Simulation summary

At the DFT (r2SCAN) level, Zn5S3Se2 in Cm (+3% uniaxial strain along [001], other dimensions held) shows a mean distance to the nearest neighbour of 2.380 Å, a shortest distance from S to its first shell of neighbours of 2.355 Å and a longest distance from S to its first shell of neighbours of 2.390 Å. At the DFT-PBE level, RuPtCu₂Al₈ in C2 (ε_biax = +1% in the (001) plane, all other strains zero) shows a mean distance to the nearest neighbour of 2.568 Å, a shortest distance from Cu to its first shell of neighbours of 2.524 Å and a longest distance from Cu to its first shell of neighbours of 2.657 Å. According to DFT-PBEsol, SrBaZr₂O₆ in P4/mmm ([001], [100] shear strain component = +6.75%) has a mean distance to the nearest neighbour of 2.229 Å, a shortest distance from Sr to its first shell of neighbours of 2.756 Å and a longest distance from Sr to its first shell of neighbours of 3.051 Å. According to DFT-PBEsol, TiO₂ in P2₁/c (cell parameters taken from HfO₂) has a mean distance to the nearest neighbour of 1.852 Å and a mean distance from the Ti site to its 7 nearest neighbours of 2.174 Å. At the PBE+D3(BJ) level, Ti₅S₂Se₈ in P3̄m1 (cell parameters taken from Hf₅S₂Se₈) shows a mean distance to the nearest neighbour of 2.567 Å and a mean distance from the Ti site to its 6 nearest neighbours of 2.579 Å. According to DFT-PBE, CeOSe in F4̄3m (cell parameters taken from CeOS) has a mean distance to the nearest neighbour of 2.646 Å and a mean distance from the Se site to its 4 nearest neighbours of 2.646 Å. According to DFT-PBE, HfZrSi₂O₈ in P2/m (cell parameters taken from HfZrTi₂O₈) has a mean distance to the nearest neighbour of 1.981 Å and a mean distance from the Si site to its 8 nearest neighbours of 2.103 Å. At the DFT-PBEsol level, TlGeBrI₂ in Cm (cell parameters taken from CsGeBrI₂) shows a mean distance to the nearest neighbour of 2.766 Å and a mean distance from the Tl site to its 12 nearest neighbours of 4.038 Å. At the DFT-PBEsol level, Li₇SbO₆ in R3 ([11̄00], [112̄0] shear strain component = +2.4%) shows a mean distance to the nearest neighbour of 1.919 Å, a shortest distance from O to its first shell of neighbours of 1.842 Å and a longest distance from O to its first shell of neighbours of 2.090 Å. At the DFT (r2SCAN) level, a sheet of PtSSe (-1.5% biaxial strain in its plane) shows a mean distance to the nearest neighbour of 2.417 Å, a height between the outermost atoms of 2.717 Å, a shortest distance from Se to its first shell of neighbours of 2.487 Å and a longest distance from Se to its first shell of neighbours of 2.497 Å. According to rev-vdW-DF2, Ge2SbGaTe5 in P3m1 (+2.4% uniaxial strain along [0001], other dimensions held) has a mean distance to the nearest neighbour of 2.933 Å, a shortest distance from Sb to its first shell of neighbours of 3.007 Å and a longest distance from Sb to its first shell of neighbours of 3.191 Å. At the DFT-PBEsol level, Co₂Ti₂SiGe in P6̄m2 (cell parameters taken from Co₂Ni₂SiGe) shows a mean distance to the nearest neighbour of 2.309 Å and a mean distance from the Ti site to its 11 nearest neighbours of 2.464 Å.